Simulation summary

## Mo2O4(P2O7) [Pnma]
DFT (r2SCAN) results
mean Bader basin volume (Mo): 9.2 Å³
mean Bader basin volume (P): 2.8 Å³
mean Bader basin volume (O): 16.3 Å³

## C16H13BrO [P-1]
r2SCAN+rVV10 results
mean Bader basin volume (C): 10.4 Å³
mean Bader basin volume (H): 6.5 Å³
mean Bader basin volume (O): 18.7 Å³
mean Bader basin volume (Br): 37.3 Å³